Computed values

BaB2SiTe6 [#1] by GGA-PBEsol -> K0 31 GPa
HfAu2 [I4/mmm] by PET-OMAD-S (machine-learned potential) -> K0 164 GPa
InRu3Nb2 [#123] by GGA-PBEsol -> K0 221 GPa
Sn3Mg4GeSb8 [#1] by GGA-PBEsol -> K0 40 GPa